the reaction NbCp(CO)4(g) + 4 SiH3Cl(g) → NbSi2(s) + 2 SiH2Cl2(g) + 5/3 CH3CCH(g) + 4 CO(g) + 19/6 H2(g) was studied in ωB97M(2) with measured sublimation enthalpies and rev-vdW-DF2's formation energy of the solid (remark: the same calculation in ωB97M-V missed its lab check), where its reaction enthalpy at 298 K equals 2.25 eV.
the reaction Ir(acac)3(g) + 5/4 CH3OH(g) → Ir(s) + 4 CH3CHO(g) + 5/2 C2H4(g) + 13/4 CO(g) (acac: acetylacetonate) was studied in ωB97M-V with measured sublimation enthalpies (remark: this method missed its lab check), where its reaction enthalpy at 298 K equals 4.53 eV.
Within CCSD(T) with measured sublimation enthalpies and rev-vdW-DF2's formation energy of the solid, the reaction 5 Ti(C6H6)2(g) + 9 SiH2I2(g) → Ti5Si3(s) + 10 C6H6(g) + 6 SiHI3(g) + 6 H2(g) is found to have a reaction enthalpy at 298 K of -6.03 eV.
Within CCSD(T) with measured sublimation enthalpies, the reaction Ru(PhEt)(chd)(g) + 37/2 O2(g) → Ru(s) + 14 CO2(g) + 9 H2O(g) (PhEt: ethylbenzene, chd: 1,3-cyclohexadiene) is found to have a reaction enthalpy at 298 K of -81.24 eV.
the reaction Ti(N(CH3)2)3Cp(g) + 2 H2(g) + 2 SiH4(g) → TiSi2(s) + 3 HCN(g) + 8 CH4(g) was studied in CCSD(T) with measured sublimation enthalpies and rev-vdW-DF2's formation energy of the solid, where its reaction enthalpy at 298 K equals -2.78 eV.
the reaction Ni(dmap)2(g) + 2 AlH(CH3)2(g) → Ni(s) + 2 Al(dmap)(CH3)2(g) + H2(g) (dmap: 1-dimethylamino-2-propoxide) was studied in CCSD(T) with measured sublimation enthalpies, where its reaction enthalpy at 298 K equals -4.68 eV.
Within CCSD(T) with measured sublimation enthalpies and rev-vdW-DF2's formation energy of the solid, the reaction Ti(CH3)2Cp2(g) + 6 Al(CH3)2Cl(g) + 13/2 H2(g) → Al3Ti(s) + 3 Al(CH3)Cl2(g) + 2 CpH(g) + 11 CH4(g) is found to have a reaction enthalpy at 298 K of -5.55 eV.
the reaction MoI4(g) + 4 SiH3N(CH3)2(g) → MoSi2(s) + 4 CH3NCH2(g) + 2 SiI2(g) + 8 H2(g) was studied in ωB97M-V with measured sublimation enthalpies and rev-vdW-DF2's formation energy of the solid (remark: this method missed its lab check), where its reaction enthalpy at 298 K equals 3.93 eV.